Computed values

Within DFT (PBEsol), a La-on-Y substitution (La_Y) (site 2 of 2) in As5SY6 in C2/m, #12 (1 in 18) is found to have a lattice parameter a of 7.019 Å, a lattice parameter b of 12.14 Å, a unit cell dimension c of 7.018 Å, an average bond length at the dopant site (6 nearest neighbors) of 2.928 Å and an atomic volume change ΔΩ/Ω0 of 1.140 %.
The (110) surface of ThRhSb in F-43m (4.7 Å film) was studied in DFT (r2SCAN) (remark: doubtful), where its shortest interatomic distance d_min equals 2.498 Å.
Within r²SCAN+SOC, a (11-20)-oriented surface of InMgZn in P-6m2, #187 (11.6 Å film) is found to have a surface energy of 0.66 J m⁻².
A (100)-oriented surface of AuNiSn3 in P2_1/c, #14 (13.1 Å film) was studied in HISS (remark: doubtful: it includes the strain energy of another functional's geometry), where its surface energy equals 0.42 J m⁻².
Within optPBE-vdW, a (110)-oriented surface of AuIr2Zn3 in P4/mmm, #123 (8.7 Å film) (remark: doubtful: it includes the strain energy of another functional's geometry) is found to have a surface energy of 1.37 J m⁻².
Within hybrid DFT (HSE06), a neutral F vacancy (V_F) (site 3 of 3) in Cs3F6Y in P-1, #2 (30-atom cell, from the pure elements) is found to have a defect formation enthalpy ΔHf of 6.43 eV.
AgBiNi3Pd3 in Amm2, #38 was studied in WC (remark: doubtful: it includes the strain energy of another functional's geometry), where its E_mix (ref. Pd6AgBi and Ni6AgBi, both P4/mmm) equals 33.22 meV per atom.
Within r²SCAN+SOC, AcCN2F in P21/m is found to have a me* of 0.92 m₀.
Ni8SbSn2 in Immm, #71 was studied in DFT (PBEsol), where its bulk modulus B0 equals 173 GPa.
MgSc6In in P4/mmm was studied in r²SCAN+SOC, where its mean density of states in a window of roughly ±0.4 eV centred on EF equals 1.406 states/eV per atom.
Within vdW-DF3-opt2, a neutral Ga interstitial (Ga_i) in AsGa4NP2 in P3m1, #156 (32-atom cell) is found to have a mean density of states in a window of roughly ±0.4 eV centred on EF of 0.105 states/eV per atom.
A Hf-on-Ru substitution (Hf_Ru) in B3Ru2 in P6_3/mmc, #194 (1 in 16) was studied in MACE-MPA-0 (machine-learned potential), where its substitution energy equals 0.03 eV.